DFT results

According to HSEsol, ScAgCuZn (F-43m) has a D(E) averaged from about 0.2 eV below to about 0.2 eV above EF of 0.490 states/eV per atom, a ⟨vF⟩ of 6.305 10⁵ m/s, a modulus of rigidity (Hill average) of 26.05 GPa, a VRH Young's modulus of 72.09 GPa, a C11 of 121.2 GPa and a C12 of 94.45 GPa.

According to LDA, Sc3PtO (Pm-3m) has a bulk modulus of 150 GPa.

According to HSE, Li2InGaSe4 (I-4) (on the lattice of Li2InGaS4) has an average nearest-neighbour interatomic distance of 2.383 Å and a ⟨dNN⟩ (Se site, 4-fold coordination) of 2.408 Å.

At the SevenNet-0 (machine-learned potential) level, Ti2W (I4/mmm) (+1.5% biaxial strain in the (001) plane) shows a lowest optical phonon frequency at Γ (imaginary shown as negative) of 102.8 cm-1.

At the LDA level, CdHfN2 (R-3m) shows a cell volume per atom of 12.2 A^3/atom.

According to r²SCAN, ZnInF6 (R-3) has an a-axis length of 5.166 Å, a lattice parameter c of 13.89 Å, a theoretical density of 4.566 g/cm3, an average nearest-neighbour interatomic distance of 1.948 Å, a shortest Zn–neighbor distance in the first coordination shell of 1.931 Å and a d_max from Zn to its first coordination shell of 1.931 Å.

According to MACE-MPA-0 (machine-learned potential), CdZn4Te5 (P3m1) (remark: without LO-TO splitting) has a maximum zone-center phonon frequency (no LO-TO splitting) of 182 cm-1.

According to GGA-PBEsol, PbSi5 (Imm2) has a D(E) averaged from about 0.2 eV below to about 0.2 eV above EF of 0.066 states/eV per atom, a modulus of rigidity (Hill average) of 45.19 GPa, a VRH Young's modulus of 113.1 GPa, a ν (Hill average) of 0.252, a longitudinal sound speed in the polycrystalline material of 5.657 km/s and a polycrystalline transverse sound velocity of 3.258 km/s.

According to r²SCAN, MgHf3N (Pm-3m) has a heat of formation of -0.74 eV per atom.

At the HSE level, Ir2Hg5 (C2/m) shows a theoretical band-gap energy of 0.00 eV.

At the rVV10 level, Pb2ZnO2I2 (C2/m) (on the lattice of Pb2CdO2I2) (remark: without LO-TO splitting) shows a maximum zone-center phonon frequency (no LO-TO splitting) of 433 cm-1.

At the CAM-B3LYP level, Pb3TeO4I2 (Amm2) shows a theoretical band-gap energy of 5.15 eV.